Simulation summary

Crystal  System  Theory  Remark  Result
low-density amorphous structure of InGaZnO₄ at 5.24 grams per cubic centimetre  in the absence of defects  r2SCAN  such values missed their lab check; a learned potential made the glass  mean size of the quadrupole coupling C_Q of ¹⁷O (mean over 8 quenched samples) 4.07 MHz; mean size of the quadrupole coupling C_Q of ¹⁷O (lowest of 8 quenched samples) 3.85 MHz; mean size of the quadrupole coupling C_Q of ¹⁷O (highest of 8 quenched samples) 4.26 MHz; scatter (1σ) of the mean size of the quadrupole coupling C_Q of ¹⁷O (over 8 quenched samples) 0.13 MHz; mean size of the quadrupole coupling C_Q of ⁶⁷Zn (mean over 8 quenched samples) 25.6 MHz; mean size of the quadrupole coupling C_Q of ⁶⁷Zn (lowest of 8 quenched samples) 23.0 MHz
amorphous In-Ga-Zn oxide (In:Ga:Zn = 5:1:6)  90 O atoms, defect-free, quenched sample 3  r2SCAN  such values missed their lab check; a learned potential made the glass  mean size of the quadrupole coupling C_Q of ¹⁷O (over all) 3.00 MHz; mean size of the quadrupole coupling C_Q of ¹⁷O (over the 24 bonded to 3 metals) 4.28 MHz; mean size of the quadrupole coupling C_Q of ¹⁷O (over the 65 bonded to 4 metals) 2.56 MHz
Ga₂O₃ with an amorphous structure  in the absence of defects  r2SCAN  such values missed their lab check; a learned potential made the glass  mean size of the quadrupole coupling C_Q of ¹⁷O (mean over 4 quenched samples) 5.08 MHz; mean size of the quadrupole coupling C_Q of ¹⁷O (lowest of 4 quenched samples) 4.98 MHz; mean size of the quadrupole coupling C_Q of ¹⁷O (highest of 4 quenched samples) 5.18 MHz; scatter (1σ) of the mean size of the quadrupole coupling C_Q of ¹⁷O (over 4 quenched samples) 0.08 MHz; mean size of the quadrupole coupling C_Q of ⁷¹Ga (mean over 4 quenched samples) 16.4 MHz; mean size of the quadrupole coupling C_Q of ⁷¹Ga (lowest of 4 quenched samples) 16.0 MHz
amorphous 1:3:2 indium-gallium-zinc oxide  96 O atoms, defect-free quenched configuration #4  HSE06 on r2SCAN geometries  such values missed their lab check; a learned potential made the glass  mean size of the quadrupole coupling C_Q of ¹⁷O (over all) 4.60 MHz; mean size of the quadrupole coupling C_Q of ¹⁷O (over the 69 bonded to 3 metals) 5.31 MHz; mean size of the quadrupole coupling C_Q of ¹⁷O (over the 27 bonded to 4 metals) 2.78 MHz